[harmonic transition-state theory on RPBE//rev-vdW-DF2] the reaction Ni(CO)4* → Ni(CO)3* + CO* on Ni/Si-terminated NiSi(111) precovered with 2.6 N(CH3)2 per nm², 1.16 nm² cell (remark: the layer rearranges into a higher form than its reference, and a lower one may exist; may be too fast, as any rise to the separated fragments isn't counted; the reactant is unbound in this method, so this means little): log10(k_1/s⁻¹), forward step, T = 200 °C = -9.8, log10(k_1/s⁻¹), forward step, T = 300 °C = -6.4, log10(k_1/s⁻¹), forward step, T = 400 °C = -4.0
[rev-vdW-DF2//r2SCAN+rVV10] (100)-oriented CaO with a clean surface, reaction Ca* + 2 HCl(g) + CO(g) → Ca vacancy holding 2 H + CaCl2(CO)(g) at a top Ca atom (originally bonded to 5 O), 1.37 nm² cell (remark: not checked against measurements): overall reaction energy per atom removed = -0.14 eV